Calculated properties

Calculations on orthorhombic Cu$_{2}$SiS$_{3}$ in Cmc2$_{1}$ with DFT-r2SCAN yield an energy of formation of -0.55 eV/atom.

Calculations on tetragonal BaZnAsF in P4/nmm with DFT-r2SCAN yield an energy of formation of -2.12 eV/atom.

Calculations on Hf3TiO8 in P-1 with DFT-r2SCAN yield an energy of formation of -3.65 eV/atom.

With DFT-r2SCAN, we obtain for α-quartz-type GaAsO$_{4}$ an energy of formation of -1.65 eV/atom. Experimentally, GaAsO4 (P3121) has a formation enthalpy of -240.6 kcal/mol, or -1.739 eV/atom (298 K).